Crystal	Symmetry	Case	Theory	Surface energy [J/m2]
(100)-oriented ThAsS surface	P4/nmm, No. 129	6.0 Å film	DFT (PBEsol)	1.19